DFT results

ωB97M(2)//PBE0-D3(BJ) gives the gas-phase reaction MoCpMe(CO)3 + H2 → MoHMe(CO)3 + CpH (remark: not checked against measurements; the saddle lies below the separated products; oxidative addition wasn't searched) a ΔH^‡ at 298 K for one step, referenced to isolated reactants of 260.1 kJ mol⁻¹.
rev-vdW-DF2//PBE0-D3(BJ) gives the gas-phase reaction Co(Me-amd)2 → Co(Me-amd)(CH3) + CH3NCNCH3 (Me-amd: N,N'-dimethylacetamidinate) (remark: the same calculation in ωB97M-V missed its lab check on main-group barriers; the saddle lies below the separated products; a ground state's spin is unsure; a bond opens before this saddle, over an unknown barrier) an enthalpy barrier at 298 K for one step of 204.0 kJ mol⁻¹.
RPBE//PBE0-D3(BJ) gives the gas-phase reaction Al(C2H5)Br2 → AlHBr2 + C2H4 (remark: the same calculation in ωB97M-V missed its lab check on main-group barriers) an enthalpy barrier at 298 K for one step of 139.6 kJ mol⁻¹.
PBE0-D3(BJ)//ωB97X-D3(BJ) gives the gas-phase oxidative addition RhCl(PF3) + SiH2Cl2 → Rh(SiH2Cl)Cl2(PF3) (remark: the same calculation in ωB97M-V missed its lab check on activation energies) a Δ‡H at 298 K (triplet PES, referenced to separated reactants) of 16.7 kJ mol⁻¹.
PBE0-D3(BJ) predicts that the gas-phase reaction SbH3 + NH3 → SbH2(NH2) + H2 (remark: not checked against measurements; the barrier from the reactants' complex may be much higher) has a ΔH^‡ at 298 K for one step, referenced to isolated reactants of 169.2 kJ mol⁻¹ and an activation entropy at 298 K and 1 bar for a single step, relative to separated reactants of -133 J/(mol K).
ωB97M-V//PBE0-D3(BJ) gives the gas-phase reaction Al(CH3CH(CH2)CH3)2F → Al(CH3CH(CH2)CH3)(CH3)F + CH3CHCH2 (remark: this method missed its lab check on main-group barriers) an enthalpy barrier at 298 K for one step of 150.9 kJ mol⁻¹.
PBE0-D3(BJ) predicts that the gas-phase reaction Ti(NMe2)4 + H2 → TiH(NMe2)3 + HNMe2 (remark: not checked against measurements) has a ΔH^‡ at 298 K for one step, referenced to isolated reactants of 101.9 kJ mol⁻¹ and an activation entropy at 298 K and 1 bar for a single step, relative to separated reactants of -140 J/(mol K).
PW6B95-D3(BJ)//ωB97X-D3(BJ) predicts that the gas-phase reaction Si(CH3)3(OCH3) + Si(NH2)4 → Si(CH3)3(NH2) + Si(NH2)3(OCH3) (second reactant: a molecular model of an amino group; surface modeled: silicon nitride) (remark: not checked against measurements; part of the path wasn't followed, so the barrier may be higher) has a singlet TS enthalpy relative to isolated reactants (T = 298 K) of 75.6 kJ mol⁻¹.
CCSD(T)//ωB97X-D3(BJ) predicts that the bimolecular gas-phase abstraction step H + SiH₃N(CH₃)₂ → SiH₃N(CH₂)(CH₃) + H₂ (remark: the same calculation in ωB97M-V missed its lab check on activation energies) has a Δ‡H at 298 K (doublet PES, referenced to separated reactants) of 17.3 kJ mol⁻¹.
ωB97M-V//ωB97X-D3(BJ) predicts that the gas-phase reaction Ti(N(CH3)2)4 + cyclo[CH2SiH2CH2SiH2] → Ti(CH2SiH2CH2SiH2N(CH3)2)(N(CH3)2)3 (second reactant: a molecular model of a carbosilane ring of two Si; surface modeled: a low-k organosilicate) (remark: not checked against measurements; another of the model's groups binds in the highest saddle, which may lie too low) has a singlet TS enthalpy relative to isolated reactants (T = 298 K) of 61.7 kJ mol⁻¹.
PBE0-D3(BJ)//ωB97X-D3(BJ) gives the gas-phase protolysis RuCp2 + CH3OH → Ru(CH3O)Cp + CpH (remark: the same calculation in ωB97M-V missed its lab check on activation energies; the saddle lies below the separated products) a singlet TS enthalpy relative to isolated reactants (T = 298 K) of 188.9 kJ mol⁻¹.
ωB97M-V//ωB97X-D3(BJ) gives the protonolysis reaction WF₆ + (CH₃)₃CNH₂ → W((CH₃)₃CNH)F₅ + HF in the gas phase (remark: this method missed its lab check on activation energies) a singlet TS enthalpy relative to isolated reactants (T = 298 K) of 89.9 kJ mol⁻¹.
PW6B95-D3(BJ)//ωB97X-D3(BJ) gives the gas-phase reaction HfCpCl3 + SiF(OH)(OSiH3)2 → Hf(OSiF(OSiH3)2)CpCl2 + HCl (second reactant: a molecular model of a silanol beside a fluoride; surface modeled: silica) (remark: not checked against measurements; the saddle lies below the separated products) a singlet TS enthalpy relative to isolated reactants (T = 298 K) of -13.6 kJ mol⁻¹.
r2SCAN-D4//ωB97X-D3(BJ) predicts that the gas-phase abstraction Ru(EtCp)(dmpd) + CH3 → Ru(cyclo[C(CHCH3)CHCHCHCH])(dmpd) + CH4 (dmpd: 2,4-dimethylpentadienyl) (remark: the same calculation in ωB97M-V missed its lab check on activation energies) has a Δ‡H at 298 K (doublet PES, referenced to separated reactants) of 21.9 kJ mol⁻¹.
CCSD(T)//ωB97M-V predicts that the gas-phase reaction GeH3(nPr) → GeH4 + propene (remark: not checked against measurements) has a one-step enthalpic barrier at 298 K of 333.9 kJ mol⁻¹.
r2SCAN-D4//PBE0-D3(BJ) gives the gas-phase reaction Hf(OEt)4 + NH3 → Hf(NH2)(OEt)3 + EtOH (remark: not checked against measurements; the saddle lies below the separated products; the barrier from the reactants' complex may be much higher) a ΔH^‡ at 298 K for one step, referenced to isolated reactants of 32.6 kJ mol⁻¹.
ωB97M-V//PBE0-D3(BJ) gives the gas-phase reaction GeMe3(OtBu) → GeMe3(OH) + Me2C=CH2 (remark: not checked against measurements) a one-step enthalpic barrier at 298 K of 247.0 kJ mol⁻¹, a GTS − G_reactants at 298 K and 1 bar, single step of 242 kJ mol⁻¹, a GTS − G_reactants at 500 K and 1 bar, single step of 240 kJ mol⁻¹ and a GTS − G_reactants at 700 K and 1 bar, single step of 238 kJ mol⁻¹.
ωB97M-V//PBE0-D3(BJ) predicts that the gas-phase reaction Al(CH3CH(CH2)CH3)2(CH2CHCH2) → Al(CH3CH(CH2)CH3)(CH2CHCH2)(CH3) + CH3CHCH2 (remark: this method missed its lab check on main-group barriers; a bond opens before this saddle, over an unknown barrier) has an enthalpy barrier at 298 K for one step of 150.2 kJ mol⁻¹.
PBE0-D3(BJ) gives the gas-phase reaction Hf(NMe2)3(OMe) → HfH(NMe2)3 + HCHO (remark: not checked against measurements; the saddle lies below the separated products) a one-step enthalpic barrier at 298 K of 246.7 kJ mol⁻¹ and a STS − S_reactants at 298 K and 1 bar, single step of -15 J/(mol K).
ωB97M-V//ωB97X-D3(BJ) gives the gas-phase oxidative addition Rh(MeCp) + HI → RhH(MeCp)I (remark: this method missed its lab check on activation energies) a Δ‡H at 298 K (triplet PES, referenced to separated reactants) of -62.6 kJ mol⁻¹.
PBE0-D3(BJ) gives the gas-phase reaction TiCp2Cl2 + NH3 → TiCpCl2(NH2) + CpH (remark: not checked against measurements; the barrier from the reactants' complex may be much higher) a ΔH^‡ at 298 K for one step, referenced to isolated reactants of 103.6 kJ mol⁻¹ and an activation entropy at 298 K and 1 bar for a single step, relative to separated reactants of -128 J/(mol K).
optB88-vdW//PBE0-D3(BJ) predicts that the gas-phase reaction Al(EtCp) → Al(CH3) + cyclo[C(CH2)CHCHCHCH] (remark: the same calculation in ωB97M-V missed its lab check on main-group barriers; the saddle lies below the separated products) has an enthalpy barrier at 298 K for one step of 221.4 kJ mol⁻¹.
PBE0-D3(BJ)//ωB97X-D3(BJ) gives the gas-phase abstraction Ru(C6H6)(chd) + Cl → Ru(cyclo[CH2CHCHCHCHCH])(C6H6) + HCl (chd: 1,3-cyclohexadiene) (remark: the same calculation in ωB97M-V missed its lab check on activation energies; the saddle lies below the separated products) a Δ‡H at 298 K (doublet PES, referenced to separated reactants) of -100.0 kJ mol⁻¹.
ωB97M-V//ωB97X-D3(BJ) gives the gas-phase abstraction Ir(EtCp)(chd) + OH → Ir(cyclo[C(CH2CH2)CHCHCHCH])(chd) + H2O (chd: 1,3-cyclohexadiene) (remark: this method missed its lab check on activation energies) a Δ‡H at 298 K (doublet PES, referenced to separated reactants) of -7.5 kJ mol⁻¹.
r2SCAN-D4//ωB97M-V predicts that the gas-phase reaction InI3 + H2O → InI2(OH) + HI (remark: not checked against measurements; the saddle lies below the separated products; the barrier from the reactants' complex may be much higher) has a ΔH^‡ at 298 K for one step, referenced to isolated reactants of 71.8 kJ mol⁻¹.
r2SCAN-D4//ωB97X-D3(BJ) predicts that the gas-phase silylation HfF4 + SiH2Cl2 → Hf(SiHCl2)F3 + HF (remark: not checked against measurements; the saddle lies below the separated products) has a singlet TS enthalpy relative to isolated reactants (T = 298 K) of 186.2 kJ mol⁻¹.
ωB97M(2)//PBE0-D3(BJ) predicts that the gas-phase reaction Si(NHEt)(OMe)3 → Si(NH2)(OMe)3 + C2H4 (remark: not checked against measurements) has a one-step enthalpic barrier at 298 K of 299.2 kJ mol⁻¹.
ωB97M-V//PBE0-D3(BJ) predicts that the gas-phase reaction TiCl3(NEtMe) → TiHCl3 + MeN=CHMe (remark: not checked against measurements; the saddle lies below the separated products) has a one-step enthalpic barrier at 298 K of 195.9 kJ mol⁻¹, a GTS − G_reactants at 298 K and 1 bar, single step of 199 kJ mol⁻¹, a GTS − G_reactants at 500 K and 1 bar, single step of 200 kJ mol⁻¹ and a GTS − G_reactants at 700 K and 1 bar, single step of 201 kJ mol⁻¹.
PW6B95-D3(BJ)//ωB97X-D3(BJ) gives the gas-phase silylation SiH2Cl2 + SiH4 → SiH3SiHCl2 + H2 (remark: not checked against measurements) a singlet TS enthalpy relative to isolated reactants (T = 298 K) of 262.5 kJ mol⁻¹.
r2SCAN-D4//PBE0-D3(BJ) gives the gas-phase reaction PH2(tBu) → PH3 + Me2C=CH2 (remark: not checked against measurements) a one-step enthalpic barrier at 298 K of 243.2 kJ mol⁻¹.
ωB97M-V//ωB97X-D3(BJ) gives the gas-phase reaction Zn(C₂H₅)₂ + N₂H₄ → Zn(NH₂NH)(C₂H₅) + C₂H₆ (remark: this method missed its lab check on activation energies) a singlet TS enthalpy relative to isolated reactants (T = 298 K) of 96.0 kJ mol⁻¹.
PW6B95-D3(BJ)//ωB97X-D3(BJ) predicts that the gas-phase reaction WCl5 + Si(OH)(OSiH3)3 → W(OSi(OSiH3)3)Cl4 + HCl (second reactant: a molecular model of a lone silanol; surface modeled: silica) (remark: not checked against measurements; strong spin-orbit coupling is left out) has a Δ‡H at 298 K (doublet PES, referenced to separated reactants) of -23.5 kJ mol⁻¹.